Compound	Symmetry	Case	Theory	Cell volume per atom [Å^3/atom]
WV6N7	R-3	-	r²SCAN	8.9
LaHF	F-43m	at 12 GPa	r²SCAN	14.3